First-principles data

r2SCAN+SOC gives silver cadmium tin selenide (Ag₂CdSnSe₄) in No. 121 (remark: The undoped crystal's own electrons and holes change the coefficient by 10 μV/K or more up to 10¹⁸ per cm³ at 300 K, up to 10¹⁹ at 600 K and up to 10²⁰ at 900 K, and the second set's often at heavier doping and lower temperature too. Those values, of which some even have their sign reversed, hang on the gap, and on giving electrons and holes the same relaxation time. r2SCAN usually makes a gap too narrow. HSE06 gives these bands a gap of 0.65 eV) a undoped conductivity over relaxation time (300 K) of 0.079 ×10¹⁸ per Ω m s, a undoped conductivity over relaxation time (600 K) of 0.67 ×10¹⁸ per Ω m s and a undoped conductivity over relaxation time (900 K) of 1.8 ×10¹⁸ per Ω m s.
HSE06+SOC gives silver zinc gallium telluride (AgZnGaTe₃) in No. 8 a undoped conductivity over relaxation time (600 K) of 0.00088 ×10¹⁸ per Ω m s and a undoped conductivity over relaxation time (900 K) of 0.028 ×10¹⁸ per Ω m s.
r2SCAN+SOC gives barium tin oxide (BaSn₂O₃) in No. 74 (remark: The undoped crystal's own electrons and holes change the coefficient by 10 μV/K or more up to 10¹⁸ per cm³ at 900 K, and the second set's often at heavier doping and lower temperature too. Those values hang on the gap, and on giving electrons and holes the same relaxation time. r2SCAN usually makes a gap too narrow. HSE06 gives these bands a gap of 1.28 eV) a undoped conductivity over relaxation time (a, 600 K) of 0.0016 ×10¹⁸ per Ω m s, a undoped conductivity over relaxation time (a, 900 K) of 0.057 ×10¹⁸ per Ω m s, a undoped conductivity over relaxation time (b, 600 K) of 0.00068 ×10¹⁸ per Ω m s, a undoped conductivity over relaxation time (b, 900 K) of 0.025 ×10¹⁸ per Ω m s, a undoped conductivity over relaxation time (c, 600 K) of 0.00055 ×10¹⁸ per Ω m s and a undoped conductivity over relaxation time (c, 900 K) of 0.020 ×10¹⁸ per Ω m s.
HSE06+SOC gives MgHg2Te3 in Cc a undoped conductivity over relaxation time (best conducting, 600 K) of 0.0019 ×10¹⁸ per Ω m s, a undoped conductivity over relaxation time (best conducting, 900 K) of 0.040 ×10¹⁸ per Ω m s, a undoped conductivity over relaxation time (second, 600 K) of 0.0018 ×10¹⁸ per Ω m s, a undoped conductivity over relaxation time (second, 900 K) of 0.039 ×10¹⁸ per Ω m s, a undoped conductivity over relaxation time (third, 600 K) of 0.0018 ×10¹⁸ per Ω m s and a undoped conductivity over relaxation time (third, 900 K) of 0.039 ×10¹⁸ per Ω m s.
r2SCAN+SOC predicts that ZnWN2 in P63mc (remark: The undoped crystal's own electrons and holes change the coefficient by 10 μV/K or more up to 10¹⁹ per cm³ at 300 K, up to 10²⁰ at 600 K and up to 10²⁰ at 900 K, and the second set's often at heavier doping and lower temperature too. Those values, of which some even have their sign reversed, hang on the overlap, and on giving electrons and holes the same relaxation time. r2SCAN can close a real gap. HSE06 gives these bands a gap of 0.35 eV) has a undoped conductivity over relaxation time (a, 300 K) of 2.6 ×10¹⁸ per Ω m s, a undoped conductivity over relaxation time (a, 600 K) of 5.2 ×10¹⁸ per Ω m s, a undoped conductivity over relaxation time (a, 900 K) of 8.6 ×10¹⁸ per Ω m s, a undoped conductivity over relaxation time (c, 300 K) of 4.7 ×10¹⁸ per Ω m s, a undoped conductivity over relaxation time (c, 600 K) of 9.1 ×10¹⁸ per Ω m s and a undoped conductivity over relaxation time (c, 900 K) of 15 ×10¹⁸ per Ω m s.
r2SCAN+SOC predicts that La2ZnSnS5 in Cmc21 (remark: The undoped crystal's own electrons and holes change the coefficient by 10 μV/K or more up to 10¹⁹ per cm³ at 900 K, and the second set's often at heavier doping and lower temperature too. Those values hang on the gap, and on giving electrons and holes the same relaxation time. r2SCAN usually makes a gap too narrow. HSE06 gives these bands a gap of 1.09 eV) has a undoped conductivity over relaxation time (600 K) of 0.0029 ×10¹⁸ per Ω m s and a undoped conductivity over relaxation time (900 K) of 0.065 ×10¹⁸ per Ω m s.
HSE06+SOC gives Cd₂Zn₂TeSe₃ in No. 5 a undoped conductivity over relaxation time (best conducting, 900 K) of 0.00017 ×10¹⁸ per Ω m s, a undoped conductivity over relaxation time (second, 900 K) of 0.00017 ×10¹⁸ per Ω m s and a undoped conductivity over relaxation time (third, 900 K) of 0.00016 ×10¹⁸ per Ω m s.
r2SCAN+SOC gives Y3ScS6 in P21/m a undoped conductivity over relaxation time (600 K) of 1.4e-05 ×10¹⁸ per Ω m s and a undoped conductivity over relaxation time (900 K) of 0.0016 ×10¹⁸ per Ω m s.
r2SCAN+SOC gives BaAg2GeSe3S in P1 (remark: The undoped crystal's own electrons and holes change the coefficient by 10 μV/K or more up to 10¹⁹ per cm³ at 900 K, and the second set's often at heavier doping and lower temperature too. Those values hang on the gap, and on giving electrons and holes the same relaxation time. r2SCAN usually makes a gap too narrow. HSE06 gives these bands a gap of 1.13 eV) a undoped conductivity over relaxation time (best conducting, 300 K) of 1.1e-05 ×10¹⁸ per Ω m s, a undoped conductivity over relaxation time (best conducting, 600 K) of 0.011 ×10¹⁸ per Ω m s, a undoped conductivity over relaxation time (best conducting, 900 K) of 0.14 ×10¹⁸ per Ω m s, a undoped conductivity over relaxation time (second, 300 K) of 9.8e-06 ×10¹⁸ per Ω m s, a undoped conductivity over relaxation time (second, 600 K) of 0.0096 ×10¹⁸ per Ω m s and a undoped conductivity over relaxation time (second, 900 K) of 0.12 ×10¹⁸ per Ω m s.
r2SCAN+SOC predicts that C40 CrSi₂ in No. 180 (remark: The undoped crystal's own electrons and holes change the coefficient by 10 μV/K or more up to 10¹⁹ per cm³ at 600 K and up to 10²⁰ at 900 K, and the second set's often at heavier doping and lower temperature too. Those values hang on the gap, and on giving electrons and holes the same relaxation time. HSE06 gives these bands a gap of 1.37 eV) has a undoped conductivity over relaxation time (a, 300 K) of 7e-05 ×10¹⁸ per Ω m s, a undoped conductivity over relaxation time (a, 600 K) of 0.047 ×10¹⁸ per Ω m s, a undoped conductivity over relaxation time (a, 900 K) of 0.50 ×10¹⁸ per Ω m s, a undoped conductivity over relaxation time (c, 300 K) of 8.6e-05 ×10¹⁸ per Ω m s, a undoped conductivity over relaxation time (c, 600 K) of 0.060 ×10¹⁸ per Ω m s and a undoped conductivity over relaxation time (c, 900 K) of 0.75 ×10¹⁸ per Ω m s.
r2SCAN+SOC predicts that strontium calcium bismuth selenide (Sr₂Ca₂Bi₂Se) in No. 139 (remark: The undoped crystal's own electrons and holes change the coefficient by 10 μV/K or more up to 10¹⁸ per cm³ at 900 K, and the second set's often at heavier doping and lower temperature too. Those values hang on the gap, and on giving electrons and holes the same relaxation time. r2SCAN usually makes a gap too narrow. HSE06 gives these bands a gap of 0.48 eV) has a undoped conductivity over relaxation time (300 K) of 9.9e-06 ×10¹⁸ per Ω m s, a undoped conductivity over relaxation time (600 K) of 0.0086 ×10¹⁸ per Ω m s and a undoped conductivity over relaxation time (900 K) of 0.11 ×10¹⁸ per Ω m s.
r2SCAN+SOC gives Ag₂SiTe₂Se in No. 36 (remark: The undoped crystal's own electrons and holes change the coefficient by 10 μV/K or more up to 10¹⁸ per cm³ at 600 K and up to 10¹⁹ at 900 K, and the second set's often at heavier doping and lower temperature too. Those values hang on the gap, and on giving electrons and holes the same relaxation time. r2SCAN usually makes a gap too narrow. HSE06 gives these bands a gap of 1.03 eV) a undoped conductivity over relaxation time (600 K) of 0.0088 ×10¹⁸ per Ω m s and a undoped conductivity over relaxation time (900 K) of 0.11 ×10¹⁸ per Ω m s.